crystal & symmetry & theory & remark & crystal density [g/cc] \\
\hline
ordered LaPt₂In₀.₅Ga₁.₅ & P4̄m2 & DFT-r2SCAN & elastically unstable & 11.3 \\